B3LYP run on Pd finished: spin moment of Pd = 0.48 μB